Calculated properties

V$_{\mathrm{Si}}$-B$_{\mathrm{Si}}$ in 4H-SiC (P6$_{3}$mc, no. 186) (on the hexagonal site of Si and the hexagonal site of Si, net spin 2 μB at charge -1 and 3 μB at charge -2, in a metastable form at charge -1) was studied in DFT-HSE06 (remark: may be a broken-symmetry spin state; the spin is unsure; the pair isn't bound at some charges; such energies were too low in their lab check), where its vertical optical emission energy, conduction band to defect, charge -1 before capture equals 1.15 eV, its vertical optical transition energy for electron ionization at q = -2 equals 1.61 eV, its E$_{em}$^vert (h⁺ capture, initial q = -2) equals 1.53 eV and its vertical optical ionization energy, hole to the valence band, initial charge state -1 equals 1.99 eV. Within DFT-HSE06, the As$_{\mathrm{O}}$ defect in alpha-quartz SiO$_{2}$ (P3$_{2}$21, no. 154) (net spin 0 μB at charge +1 and 1 μB at charge 0) (remark: the spin is unsure; a lower state was found; such energies were too low in their lab check) is found to have a vertical optical emission energy, conduction band to defect, charge +1 before capture of 4.09 eV, a vertical optical transition energy for electron ionization at q = 0 of 6.22 eV, an E$_{em}$^vert (h⁺ capture, initial q = 0) of 1.60 eV and a vertical optical ionization energy, hole to the valence band, initial charge state +1 of 3.74 eV. The Cr$_{\mathrm{Si}}$ defect in diamond cubic Si (net spin 2 μB at charge 0 and 3 μB at charge -1) was studied in DD-r²SCAN (remark: may be a broken-symmetry spin state; such values missed their lab check), where its vertical optical emission energy, conduction band to defect, charge 0 before capture equals 0.10 eV, its vertical optical transition energy for electron ionization at q = -1 equals 0.38 eV, its E$_{em}$^vert (h⁺ capture, initial q = -1) equals 0.76 eV and its vertical optical ionization energy, hole to the valence band, initial charge state 0 equals 1.05 eV. Mg on Hf's site in monoclinic HfO2 (P21/c) (net spin 1 μB at charge -1 and 0 μB at charge -2) was studied in HISS (remark: one charge is never the lowest (negative U); such values missed their lab check), where its vertical optical emission energy, conduction band to defect, charge -1 before capture equals 3.38 eV and its vertical optical transition energy for electron ionization at q = -2 equals 6.40 eV. As on N's site in beta-Si3N4 (P63/m) (on the N site with 3 Si neighbours at a mean 1.73 Å, net spin 1 μB at charge +1 and 0 μB at charge 0, in a metastable form at charge 0) was studied in DFT-r2SCAN (remark: one charge is never the lowest (negative U); such energies were too low in their lab check), where its vertical optical emission energy, conduction band to defect, charge +1 before capture equals 2.43 eV, its vertical optical transition energy for electron ionization at q = 0 equals 3.93 eV, its E$_{em}$^vert (h⁺ capture, initial q = 0) equals 1.05 eV and its vertical optical ionization energy, hole to the valence band, initial charge state +1 equals 2.56 eV. The N$_{\mathrm{Ga}}$ defect in wurtzite GaN (P6$_{3}$mc, no. 186) (net spin 0 μB at charge +2 and 1 μB at charge +1, in a metastable form at charge +1) was studied in DFT-r2SCAN (remark: such energies were too low in their lab check), where its vertical optical emission energy, conduction band to defect, charge +2 before capture equals 1.10 eV and its vertical optical ionization energy, hole to the valence band, initial charge state +2 equals 1.26 eV. Within DFT-r2SCAN, the Ag$_{\mathrm{Ga}}$ defect in beta-Ga$_{2}$O$_{3}$ (on the Ga site with 6 O neighbours at a mean 2.00 Å, net spin 0 μB at charge +2 and 1 μB at charge +1) (remark: one charge would lose its carrier to a band; such energies were too low in their lab check) is found to have a vertical optical emission energy, conduction band to defect, charge +2 before capture of 2.44 eV. Within DFT-r2SCAN, the N$_{\mathrm{Si}}$ defect in zinc-blende Si$_{0.5}$Ge$_{0.5}$ (F$\bar{4}$3m, no. 216) (an ordered alloy, net spin 1 μB at charge 0 and 0 μB at charge -1, in a metastable form at charge -1) (remark: the same atoms are lower as another defect; such energies were too low in their lab check) is found to have a vertical optical emission energy, conduction band to defect, charge 0 before capture of 0.15 eV, a vertical optical transition energy for electron ionization at q = -1 of 0.22 eV, an E$_{em}$^vert (h⁺ capture, initial q = -1) of 0.56 eV and a vertical optical ionization energy, hole to the valence band, initial charge state 0 of 0.62 eV.